{"formula": "tetragonal BaMgPtGe₂", "sg": "No. 119", "case": "(100) facet, d_slab = 6.6 Å", "xc": "HSE06", "calculated electronic band gap [eV]": 0.00}
{"formula": "monoclinic ZnInGaSnN₄", "sg": "No. 6", "xc": "MACE-MPA-0 (machine-learned potential)", "transverse sound velocity v_t of the polycrystalline aggregate [km/s]": 3.053, "Debye characteristic temperature from elastic data [K]": 422.2}
{"formula": "V4Cr3Ga", "sg": "P4/mmm", "case": "neutral Cr-on-Ga antisite, 32-atom cell", "xc": "HISS", "density of states within about 0.4 eV of the Fermi energy [states/eV per atom]": 0.669}
{"formula": "tetragonal Ca₂Zn₄Ga₃Si", "sg": "No. 115", "case": "neutral Zn vacancy (site 3 of 3), cell size N_atoms = 30", "xc": "r²SCAN", "density of states within about 0.4 eV of the Fermi energy [states/eV per atom]": 0.284}
{"formula": "cubic Mn₂CoAl", "sg": "No. 216", "case": "Cu substitutional on Co, doped with 25% copper", "xc": "r2SCANh", "calculated energy gap between occupied and unoccupied states [eV]": 0.000, "net spin magnetisation per cell [μB]": 34, "maximum spin magnetic moment on a single atom [μB]": 3.911}
{"formula": "rhombohedral Ga₄AlAs₄Sb", "sg": "No. 160", "case": "Zn substitutional on Al, 1 out of 4", "xc": "HSE06", "remark": "doubtful: it includes the strain energy of another functional's geometry", "energy of substitution [eV]": 1.00}
{"formula": "HfTaC2", "sg": "R-3m", "case": "neutral H interstitial, 28-atom cell", "xc": "r²SCAN", "density of states within about 0.4 eV of the Fermi energy [states/eV per atom]": 0.252}
{"formula": "SrSnO3", "sg": "P21/m", "case": "neutral Sr vacancy, 30-atom cell", "xc": "r²SCAN", "net spin magnetisation per cell [μB]": 2, "maximum spin magnetic moment on a single atom [μB]": 0.598}
{"formula": "rhombohedral Ti₂Mo₅", "sg": "No. 166", "xc": "PET-MAD-S 1.6 (machine-learned potential)", "lowest optical-branch frequency at the BZ center (negative for an imaginary mode) [cm^-1]": 152.0}
{"formula": "Ba3MnNb2O9", "sg": "P-3m1", "case": "neutral Nb vacancy, 30-atom cell, from the pure elements", "xc": "vdW-DF2", "remark": "doubtful: it includes the strain energy of another functional's geometry", "E_f [eV]": 6.54}
{"formula": "orthorhombic Ga₃NPAs", "sg": "No. 44", "case": "(100) facet, d_slab = 7.4 Å", "xc": "HSE06", "electron affinity (EA) [eV]": 4.37}
{"formula": "trigonal MgLaIr₂Ge₂", "sg": "No. 164", "xc": "PBEsol", "K_0 [GPa]": 126}